With r2SCAN+rVV10, we obtain for Se at the Te position in rhombohedral Sb₂Te₃ in R3̄m (Wyckoff 3a site, 6-fold coordinated by Sb, mean neighbour distance 3.17 Å) a net atomic charge of Se from Bader analysis, defect charge state 0 of -0.74 e.